Computed values

orthorhombic Ge3NaSi3 (space group Cmc21) was studied in DFT-LDA (remark: doubtful: the cell and its end members may not have kept one structure), where its mixing energy relative to NaSi6 and NaGe6 in the Cmcm structure equals 25.27 meV/atom.